BaCaGe in Pnma
functional: r2SCAN meta-GGA
density: 4.15 g/cm³
energy above competing phases: -37 meV/atom
cohesive energy: 3.38 eV/atom

Cd₅Se₄S in R3m
functional: r2SCAN meta-GGA
density: 5.38 g/cm³
energy above competing phases: 6 meV/atom
cohesive energy: 2.61 eV/atom

CaSm₁₆Zn₇Sb₃₂ in I4̄2m
functional: r2SCAN+rVV10
density: 7.39 g/cm³
energy above competing phases: 45 meV/atom
states at Fermi level: 0.38 per eV per atom

CaNiO₂ in R3̄m
functional: r2SCAN+U
density: 4.88 g/cm³
energy above competing phases: 57 meV/atom

ErBiTe₃ in R3m
functional: r2SCAN+rVV10
density: 7.37 g/cm³
energy above competing phases: 25 meV/atom

LiTbO2 in Pnma
functional: HSE06 hybrid DFT
density: 6.54 g/cm³
energy above competing phases: -3 meV/atom

stannite Cu₂CdSiTe₄
functional: r2SCAN+rVV10
density: 5.86 g/cm³
cohesive energy: 3.24 eV/atom
lab value: density = 5.86 g/cm³ (stannite, 300 K, X-ray)

HgBeTe₂ in I4̄2d
functional: r2SCAN+rVV10
density: 6.94 g/cm³
energy above competing phases: 13 meV/atom
cohesive energy: 2.69 eV/atom

AuInTe₂ in I4̄2m
functional: r2SCAN+rVV10
density: 7.06 g/cm³
energy above competing phases: 8 meV/atom
cohesive energy: 3.14 eV/atom

Sc2CuAu in P4/mmm
functional: r2SCAN+rVV10
density: 8.06 g/cm³
cohesive energy: 4.65 eV/atom
states at Fermi level: 0.648 per eV per atom

ErRhP in Pnma
functional: r2SCAN meta-GGA
density: 10.02 g/cm³
energy above competing phases: 29 meV/atom
states at Fermi level: 0.56 per eV per atom

Cr₂Ta₂O₁₁ in R3̄m
functional: r2SCAN+U+rVV10
density: 5.08 g/cm³
energy above competing phases: 29 meV/atom

Sr₁₆Al₂₄O₄₈Se₃I in F4̄3m
functional: r2SCAN meta-GGA
density: 3.23 g/cm³
energy above competing phases: 6 meV/atom
cohesive energy: 6.05 eV/atom
states at Fermi level: 0.04 per eV per atom

Os₄Ir₂₈Be₁₆Ga₁₆C in I4mm, spin-restricted
functional: r2SCAN meta-GGA
density: 15.31 g/cm³
cohesive energy: 5.74 eV/atom
states at Fermi level: 0.24 per eV per atom

MnAl6 in Cmcm
functional: r2SCAN meta-GGA
density: 3.39 g/cm³
energy above competing phases: 16 meV/atom
cohesive energy: 3.66 eV/atom
states at Fermi level: 0.30 per eV per atom
lab value: density = 3.3065 g/cm³ (single crystal, contains slight Zn, Zn0.03Mn0.96Al6, X-ray density)

LaHg₅ in P6̄2m
functional: r2SCAN meta-GGA
density: 12.45 g/cm³
energy above competing phases: 0 meV/atom
cohesive energy: 1.39 eV/atom
states at Fermi level: 0.33 per eV per atom

Sc₆ReO₁₂ in R3̄
functional: r2SCAN+rVV10
density: 5.05 g/cm³
energy above competing phases: 3 meV/atom
cohesive energy: 6.99 eV/atom

La₂PdCu₃ in Fmmm
functional: r2SCAN meta-GGA
density: 7.57 g/cm³
energy above competing phases: 8 meV/atom
cohesive energy: 4.32 eV/atom
states at Fermi level: 0.74 per eV per atom

TaNb in Cmmm
functional: r2SCAN meta-GGA
density: 12.61 g/cm³
energy above competing phases: 9 meV/atom
cohesive energy: 7.15 eV/atom
states at Fermi level: 1.34 per eV per atom

tin dioxide in P3̄m1
functional: r2SCAN meta-GGA
density: 5.97 g/cm³
energy above competing phases: 226 meV/atom
cohesive energy: 4.62 eV/atom
lab value: SnO2 (tetragonal, P42/mnm): cohesive energy = 4.77 eV per atom (atomization enthalpy at 298 K, thermochemical cycle); SnO2 (tetragonal, hexagonal or orthorhombic): density = 6.95 g/cm³

MnCo₃Si₄ in R3
functional: r2SCAN meta-GGA
density: 6.61 g/cm³
energy above competing phases: 32 meV/atom
cohesive energy: 4.93 eV/atom
states at Fermi level: 0.07 per eV per atom

Ta₃Mn₂ in P4/mmm
functional: r2SCAN meta-GGA
density: 14.52 g/cm³
energy above competing phases: 24 meV/atom
cohesive energy: 6.11 eV/atom
states at Fermi level: 0.34 per eV per atom

La4SiO2 in I4/mmm
functional: r2SCAN meta-GGA
density: 6.69 g/cm³
energy above competing phases: 125 meV/atom
cohesive energy: 5.61 eV/atom
states at Fermi level: 0.43 per eV per atom

CaLaAl₃O₇ in P2₁
functional: r2SCAN meta-GGA
density: 3.94 g/cm³
energy above competing phases: 11 meV/atom
cohesive energy: 6.49 eV/atom